Computed values

Compound & Case & Theory & Remark & Result \\
\hline
vacancy-compensated, anion-doped Pca2₁ ZrO2 with C on 3.12% of anion sites and 3.12% of O sites empty & Zr32C2O60 cell relaxed to zero stress, P reversal in 32 f.u., lowest-energy path obtained with no constraints imposed & HSE06 on r²SCAN+rVV10 geometries & - & theoretical band gap (at the transition state) 2.9 eV \\
zincblende ZnS with 25% Ca cation substitution & zero pressure, one Zn36Ca12S48 SQS & HSE06 on r²SCAN+rVV10 geometries & this method missed its lab check & theoretical band gap (counting any defect levels) 3.4 eV \\
perovskite SrZrO3 with 1 Bi for Sr and 1 K for Sr in 8 formula units & lowest arrangement found, stress-free, space group P1 & DD-PBE0 on r²SCAN+rVV10 geometries & not checked against measurements; functionals give different space groups & theoretical band gap 5.4 eV \\
zinc blende Al0.75Sc0.25N with Ca on 4.17% of the cation sites and O on 4.17% of the anion sites & stress-free, one quasi-random Al34Sc12Ca2N46O2 cell & r²SCAN+rVV10 & the same calculation in HSE06 missed its lab check & theoretical band gap (counting any defect levels) 2.9 eV \\
P42/nmc tetragonal ZrO2:(Y,Cl), Y on 6.25% of cation sites, Cl on 3.12% of anion sites & zero pressure, one Zr30Y2O62Cl2 SQS & HSE & not checked against measurements; the tetragonal cell is distorted, and is tetragonal only on average & theoretical band gap (counting any defect levels) 5.3 eV \\
zincblende Zn0.67Mg0.33O with 12.5% Y and 6.25% charge-compensating vacancies on the cation sublattice & zero pressure, one Zn23Mg16Y6O48 SQS & HSE06 on r²SCAN+rVV10 geometries & this method missed its lab check & theoretical band gap (counting any defect levels) 3.4 eV \\
wurtzite AlN co-doped with In (8.33% of cation sites) and Y (8.33% of cation sites) & no applied stress, one quasirandom Al40In4Y4N48 supercell, single-domain homogeneous reversal by way of the h-BN-type structure & HSE06 on r²SCAN+rVV10 geometries & - & theoretical band gap (at the transition state) 3.6 eV \\
ZrO2:La,Sc (antipolar Pbca, La = 6.25% of cations, Sc = 6.25% of cations, compensating V_O = 3.12% of O sites) & zero pressure, one Zr28La2Sc2O62 SQS & GGA-PBEsol & not checked against measurements & theoretical band gap (counting any defect levels) 3.5 eV \\
AbbA CbA stacking of SnSSe (S-Sn-Se, bottom to top) on GaSe & bottom-up stacking notation, uppercase anions, strained into a commensurate 1×1 cell & rev-vdW-DF2 & not checked against measurements & theoretical band gap 0.4 eV \\
Be-Si codoped zincblende GaN with 12.5% and 12.5% of the cations replaced, respectively & zero pressure, one Ga36Be6Si6N48 SQS & DFT-LDA & the same calculation in HSE06 missed its lab check & theoretical band gap (counting any defect levels) 2.4 eV \\
(Ca, Hf) co-doped layered hexagonal GaN with 16.7% Ca and 16.7% Hf on the cation sites, layers held flat & epitaxially strained to the (0001) plane of the wurtzite phase at -2% biaxial strain, single Ga32Ca8Hf8N48 SQS & DFT-LDA & the same calculation in HSE06 missed its lab check & theoretical band gap (counting any defect levels) 1.6 eV \\
charge-compensated Ba-doped tetragonal HfO2 (P42/nmc) with Ba on 6.25% of cation sites and vacancies on 3.12% of O sites & in-plane lattice fixed to the polar phase's (111) plane at 0% biaxial strain, most stable orientation of this phase, one Hf30Ba2O62 special quasirandom structure & HSE06 on r²SCAN+rVV10 geometries & not checked against measurements; the tetragonal cell is distorted, and is tetragonal only on average & theoretical band gap (counting any defect levels) 5.9 eV \\
La-doped antipolar orthorhombic Pbca Hf0.5Zr0.5O2 with 12.5% La on the cation sites and 3.12% charge-compensating O vacancies on the O sites & in-plane lattice fixed to the polar phase's (001) plane at +2% biaxial strain, most stable orientation of this phase, one Hf14Zr14La4O62 special quasirandom structure & HSE06 on r²SCAN+rVV10 geometries & not checked against measurements & theoretical band gap (counting any defect levels) 5.3 eV \\
beryllium-doped ZrO2 in the polar Pca2_1 phase, Be on 3.12% of cation sites with compensating V_O on 1.56% of O sites & uniform switching with polar-spacer interchange, (111) film, ε_biax = +2%, one quasirandom Zr31BeO63 cell & HSE06 on r²SCAN+rVV10 geometries & - & theoretical band gap (at the transition state) 5.5 eV \\
SnSSe (Se-Sn-S upward) on PtSe2, AbC BaC stacked heterobilayer & bottom-up stacking notation, uppercase anions, strained into a commensurate 1×1 cell & HSE06 on r²SCAN+rVV10 geometries & not checked against measurements & theoretical band gap 1.3 eV \\
an SnS-type monolayer of SnSiSeTe (Si and Se above, Sn and Te below) & relaxed from a polar start & r²SCAN+rVV10 & not checked against measurements; another form is lower than the polar one & theoretical band gap 1.0 eV \\